Computed values

Within HSE, Ge₂TeS₃ (C2) (remark: doubtful) is found to have a directional harmonic mean hole mass ⟨1/mh*⟩⁻¹ of 1.521 m_e.